With r2SCAN, we obtain for tetragonal yttrium pyrogermanate a strain at the best match to Si(001) that keeps its symmetry of 13.0 %, a smallest cell that fits Si(001) within 2% of 193 Å², a strain at the best simple match to Si(001) that keeps its symmetry of 13.0 % and a strain at the best simple match to Si(001) of 13.0 %. With r2SCAN, we obtain for the a-ZrO2/AgIr interface (remark: a learned potential made the glass; this method failed a lab check: effective work function on HfO₂) an effective work function of 4.11 eV. Calculations on the Co2Si/AlSb(001) contact with r2SCAN with HSE06 band edges (remark: this method failed a lab check: a barrier's change between two contacts on one III–V crystal; this method failed a lab check: a barrier's change between two nitrides or other such compounds on Si or Ge) yield an electron barrier of 0.877 eV and a hole barrier of 0.694 eV. Calculations on a rhombohedral SrNiF6(10-10)/cubic Rb2O(100) junction with r2SCAN+rVV10 yield a work of separation of 1.82 J/m², a shortest distance across of 2.67 Å and an interface dipole of 5.87 eV. With r2SCAN+rVV10 with HSE06 band edges, we obtain for a rhombohedral KPrO2(0001)/cubic Ge(111) junction (remark: 4f levels left out) a valence offset (film less substrate) of -0.918 eV and a conduction offset (film less substrate) of 3.44 eV. With r2SCAN+rVV10 with HSE06 band edges, we obtain for a cubic ScPtSb(110)/orthorhombic InS(010) junction, fit 2 a valence offset (film less substrate) of 1.43 eV and a conduction offset (film less substrate) of 0.324 eV. With r2SCAN, we obtain for the Er3Si5/AlAs(110) contact an interface energy of 0.359 J/m². With r2SCAN+rVV10, we obtain for a SiO2(101) [P4_12_12]/rhombohedral Y6WO12(10-11) junction a work of separation of 2.95 J/m², a shortest distance across of 1.62 Å and an interface dipole of 2.94 eV. With r2SCAN+rVV10 with HSE06 band edges, we obtain for an orthorhombic SiS2(110)/orthorhombic Sr2Ta2O7(010) junction, fit 2 a valence offset (film less substrate) of 0.325 eV and a conduction offset (film less substrate) of -0.157 eV. With r2SCAN+rVV10, we obtain for C2/c CaAl4O7(110) on P21/c Bi2O3(010) a work of separation of 1.57 J/m², a shortest distance across of 1.75 Å and an interface dipole of 0.166 eV. With r2SCAN+rVV10, we obtain for Pnma Ca3SiO(110) on P-3m1 ZrSe2(0001) a work of separation of 1.12 J/m², a shortest distance across of 2.41 Å and an interface dipole of -2.53 eV. With r2SCAN+rVV10 with HSE06 band edges, we obtain for a film of tetragonal Nb3Si2(100) on antiperovskite K3OI(100) (remark: this method failed a lab check: a barrier's change between two metals on one substrate) an electron barrier of 0.245 eV and a hole barrier of 2.11 eV.